First-principles data

* Pb<sub>4</sub>Sn<sub>4</sub>S<sub>4</sub>TeSe<sub>3</sub> (Cm): HSE (remark: doubtful: it includes the strain energy of another functional's geometry) mixing energy relative to PbSnSSe and PbSnSTe in the R-3m structure -2.175 meV/atom
* Pb<sub>4</sub>Sn<sub>4</sub>S<sub>4</sub>Te<sub>3</sub>Se (Cm): HSE (remark: doubtful: it includes the strain energy of another functional's geometry) mixing energy relative to PbSnSSe and PbSnSTe in the R-3m structure -3.755 meV/atom